1. Sn3P4 (space group R-3m), (11-20) surface, 6.1 Å film: GGA-PBEsol DOS near E_F (about ±0.2 eV) 0.411 states/eV per atom
2. cubic OsTaSb (space group F-43m, no. 216): GGA-PBEsol wavenumber of the lowest-lying optical phonon at the Brillouin zone centre (negative if imaginary) 160.8 cm⁻¹